At the rVV10 level, La1 Mo2 N6 Y1 (Amm2, orthorhombic) shows an orientationally averaged effective hole mass (harmonic average) of 1.295 m0.

At the PBEsol level, Ni1 Si4 Ta1 (R-3m, rhombohedral) shows a mean atomic volume of 14.6 Å³ per atom.

According to PET-OMat-S+D3(BJ) (machine-learned potential), ordered Cs1.5K0.5AgP (Pm, monoclinic) (remark: without LO-TO splitting) has an ω_max(Γ) of 283 cm^-1.

According to PET-OMAD-S (machine-learned potential), Al1 Ga1 Se4 Zn1 (I-4, tetragonal) has a second-order elastic constant C44 of 35.97 GPa, a highest Γ-point phonon frequency of the simulation cell of 365.3 cm^-1, an excess enthalpy over a mechanical mixture of I-4 ZnAl2Se4 and I-4 ZnGa2Se4 of 2.032 meV per atom, a polycrystalline Poisson's ratio ν (Hill average) of 0.238, a polycrystalline longitudinal elastic wave velocity vl of 3.960 km s⁻¹ and a transverse acoustic velocity vT in polycrystalline form of 2.322 km s⁻¹.

According to WC, ordered Mg0.5Zn0.5Pt3 (Fm-3m, cubic) has an E_f of -0.46 eV atom⁻¹.

According to EAM (force field), Fe1 Ni1 Pt2 (P4/mmm, tetragonal) (uniaxial [001] strain of -2.25%, laterally clamped) (remark: without LO-TO splitting) has an ω_max(Γ) of 252 cm^-1.

According to PBEsol+SOC, Cs2KMoBrF5 (I4mm) (-3% biaxial strain in the (001) plane) has a highest spin magnetic moment among all atomic sites of 2.484 μ_B and a largest magnitude of the atomic orbital moment μL of 0.077 μ_B.

According to optB88-vdW, Mg1 Pb1 S1 Se1 (C2/m, monoclinic) has an orientationally averaged effective hole mass (harmonic average) of 0.378 m0.